Simulation summary

ZnMgGe2O6 in No. 8 / DFT-r2SCAN / me* 0.27 mₑ
SnHf5N8 in F-43m / vdW-DF-cx / me* 0.36 mₑ
MgTiO3 in C2/m / DFT-r2SCAN (remark: doubtful) / me* 5.26 mₑ
ordered W0.5Mo0.5S2, two-dimensional (2D) nanosheet, +0.75% in-plane biaxial strain / DFT-PBEsol / me* 0.38 mₑ